First-principles data

NbAs (P63/mmc)
functional: r²SCAN
absorption of a small sphere in water (400 to 700 nm): 14 μm²/μm³
absorption of a small sphere in water (700 to 1350 nm): 4.1 μm²/μm³

Ag3Zn13 (Amm2)
functional: r²SCAN
absorption of a small sphere in water (400 to 700 nm): 7.9 μm²/μm³
absorption of a small sphere in water (700 to 1350 nm): 1.2 μm²/μm³

tetragonal Pd2ErSi2 (I4/mmm, #139)
functional: r²SCAN
absorption of a small sphere in water (400 to 700 nm): 27 μm²/μm³
absorption of a small sphere in water (700 to 1350 nm): 5.7 μm²/μm³

orthorhombic CuRu3Hf4 (Pmmm, #47)
functional: r²SCAN
absorption of a small sphere in water (400 to 700 nm): 13 μm²/μm³
absorption of a small sphere in water (700 to 1350 nm): 4.2 μm²/μm³

monoclinic In5Au6Ca (C2/m, #12)
functional: r²SCAN
absorption of a small sphere in water (400 to 700 nm): 14 μm²/μm³
absorption of a small sphere in water (700 to 1350 nm): 2.5 μm²/μm³

TiV3Mo4 (P4/mmm)
functional: r²SCAN
absorption of a small sphere in water (400 to 700 nm): 11 μm²/μm³
absorption of a small sphere in water (700 to 1350 nm): 4.2 μm²/μm³

rhombohedral AlCuNiCa (R3m, #160)
functional: r²SCAN
absorption of a small sphere in water (400 to 700 nm): 28 μm²/μm³
absorption of a small sphere in water (700 to 1350 nm): 5.7 μm²/μm³

tetragonal U4BaO10 (I4/mmm, #139)
functional: r2SCAN+U
absorption of a small sphere in water (400 to 700 nm): 2.8 μm²/μm³
absorption of a small sphere in water (700 to 1350 nm): 3.5 μm²/μm³

hexagonal Ta3TiB8 (P6/mmm, #191)
functional: r²SCAN
absorption of a small sphere in water (400 to 700 nm): 21 μm²/μm³
absorption of a small sphere in water (700 to 1350 nm): 3.3 μm²/μm³

orthorhombic Ga3Ni2Sr3 (Cmcm, #63)
functional: r²SCAN
absorption of a small sphere in water (400 to 700 nm): 27 μm²/μm³
absorption of a small sphere in water (700 to 1350 nm): 6.7 μm²/μm³

LaPdZnSi2 (I-4m2)
functional: r²SCAN
absorption of a small sphere in water (400 to 700 nm): 13 μm²/μm³
absorption of a small sphere in water (700 to 1350 nm): 5.9 μm²/μm³

monoclinic Bi2Rh3La (P2_1/m, #11)
functional: r²SCAN
absorption of a small sphere in water (400 to 700 nm): 16 μm²/μm³
absorption of a small sphere in water (700 to 1350 nm): 6.4 μm²/μm³

rhombohedral Pt6Mg8Sb (R-3, #148)
functional: r²SCAN
absorption of a small sphere in water (400 to 700 nm): 22 μm²/μm³
absorption of a small sphere in water (700 to 1350 nm): 5.0 μm²/μm³

orthorhombic ordered Zr0.5Ti0.5Rh (Cmcm, #63)
functional: r²SCAN
absorption of a small sphere in water (400 to 700 nm): 10 μm²/μm³
absorption of a small sphere in water (700 to 1350 nm): 4.4 μm²/μm³

tetragonal Al2NbTa2 (P4/mbm, #127)
functional: r²SCAN
absorption of a small sphere in water (400 to 700 nm): 12 μm²/μm³
absorption of a small sphere in water (700 to 1350 nm): 5.5 μm²/μm³

tetragonal MoTa4C4 (I4/m, #87)
functional: r²SCAN
absorption of a small sphere in water (400 to 700 nm): 13 μm²/μm³
absorption of a small sphere in water (700 to 1350 nm): 4.3 μm²/μm³

SrAg3Al2 (Cmcm)
functional: r²SCAN
absorption of a small sphere in water (400 to 700 nm): 20 μm²/μm³
absorption of a small sphere in water (700 to 1350 nm): 5.5 μm²/μm³

monoclinic RhZr4 (Cc, #9)
functional: r²SCAN
absorption of a small sphere in water (400 to 700 nm): 14 μm²/μm³
absorption of a small sphere in water (700 to 1350 nm): 3.7 μm²/μm³

hexagonal Al3CoHf3Ge2 (P-62m, #189)
functional: r²SCAN
absorption of a small sphere in water (400 to 700 nm): 10 μm²/μm³
absorption of a small sphere in water (700 to 1350 nm): 4.0 μm²/μm³

BaPt2InSn (P21/m)
functional: r²SCAN
absorption of a small sphere in water (400 to 700 nm): 27 μm²/μm³
absorption of a small sphere in water (700 to 1350 nm): 5.3 μm²/μm³

rhombohedral Au3CuSc4 (R-3m, #166)
functional: r²SCAN
absorption of a small sphere in water (400 to 700 nm): 26 μm²/μm³
absorption of a small sphere in water (700 to 1350 nm): 9.1 μm²/μm³

tetragonal Sc4Y (I4/mmm, #139)
functional: r²SCAN
absorption of a small sphere in water (400 to 700 nm): 23 μm²/μm³
absorption of a small sphere in water (700 to 1350 nm): 6.8 μm²/μm³

tetragonal Ga4InAu3Sr2 (P-4m2, #115)
functional: r²SCAN
absorption of a small sphere in water (400 to 700 nm): 22 μm²/μm³
absorption of a small sphere in water (700 to 1350 nm): 5.7 μm²/μm³

tetragonal Rh4Mn3Sb (I4/mmm, #139)
functional: r²SCAN
absorption of a small sphere in water (400 to 700 nm): 15 μm²/μm³
absorption of a small sphere in water (700 to 1350 nm): 5.2 μm²/μm³

orthorhombic Au5Sr3 (Cmcm, #63)
functional: r²SCAN
absorption of a small sphere in water (400 to 700 nm): 27 μm²/μm³
absorption of a small sphere in water (700 to 1350 nm): 8.6 μm²/μm³

orthorhombic Al2AuSc (Cmcm, #63)
functional: r²SCAN
absorption of a small sphere in water (400 to 700 nm): 15 μm²/μm³
absorption of a small sphere in water (700 to 1350 nm): 5.9 μm²/μm³

tetragonal AuAg4Sc5 (P4/mmm, #123)
functional: r²SCAN
absorption of a small sphere in water (400 to 700 nm): 27 μm²/μm³
absorption of a small sphere in water (700 to 1350 nm): 10 μm²/μm³

ScCo2B6 (Immm)
functional: r²SCAN
absorption of a small sphere in water (400 to 700 nm): 14 μm²/μm³
absorption of a small sphere in water (700 to 1350 nm): 4.7 μm²/μm³

orthorhombic CuNiMg (Imma, #74)
functional: r²SCAN
absorption of a small sphere in water (400 to 700 nm): 19 μm²/μm³
absorption of a small sphere in water (700 to 1350 nm): 4.4 μm²/μm³

tetragonal Zr2NiN2 (I4/mmm, #139)
functional: r²SCAN
absorption of a small sphere in water (400 to 700 nm): 17 μm²/μm³
absorption of a small sphere in water (700 to 1350 nm): 12 μm²/μm³

Ga2Sn (Fd-3m)
functional: r²SCAN
absorption of a small sphere in water (400 to 700 nm): 1.9 μm²/μm³
absorption of a small sphere in water (700 to 1350 nm): 0.56 μm²/μm³

Sr2AuZn2 (C2/m)
functional: r²SCAN
absorption of a small sphere in water (400 to 700 nm): 36 μm²/μm³
absorption of a small sphere in water (700 to 1350 nm): 5.1 μm²/μm³